Calculated properties

bare Pt(111) surface, one impact of a neutral 4 eV Xe atom, incident at 45° from the normal, on a line that passes 1.63 Å from Pt at the top and 1.95 Å from Pt at the top, slab at 0 K, depths below the host's highest atom, negative above it | r2SCAN molecular dynamics (remark: one trajectory, not a mean) | distance from the projectile to its nearest atom (at 159.9 fs) 2.45 Å | distance from the projectile to its nearest atom (at 171.9 fs) 2.46 Å | distance from the projectile to its nearest atom (at 243.9 fs) 2.82 Å | distance from the projectile to its nearest atom (at 315.9 fs) 3.32 Å | distance from the projectile to its nearest atom (at 387.9 fs) 4.23 Å | distance from the projectile to its nearest atom (at 459.9 fs) 4.78 Å
sinoite (Si2N2O), (B_Si + O_N) complex, charge 0 | r2SCAN meta-GGA (remark: such values missed their lab check; the frozen core may make Si's shifts 10 to 20% too large) | initial-state Si 2p binding-energy shift from the perfect crystal (one atom 3.5 Å from the defect's centre, the higher in value of 2 sorts there) 0.13 eV
Ti2AlN in P63/mmc, hydrogen trapped by the titanium vacancy, H next to 1 Al and 2 Ti | r2SCAN meta-GGA | shortest H-Al distance 1.69 Å | shortest H-Ti distance 1.89 Å | distance of H from the nearest ideal Al site (an occupied one) 1.61 Å | distance of H from the nearest vacated Ti site 1.7 Å
pristine Co(0001), Al atom (in CH3Al; bonded to C, and to 3 Co of the surface) of reacted AlMe2Cl (split into CH3Al (on Co), CH3 (on Co) and Cl (on Co)), coverage 1.19 per nm² | r2SCAN ΔSCF on r2SCAN+rVV10 geometries (remark: its lab check passed, but had no case like this; its calibration, in a metal, may not carry over; other products may be lower) | core-level Al 2p3/2 binding energy (from the Fermi level, calibrated to one measured line) 72.47 eV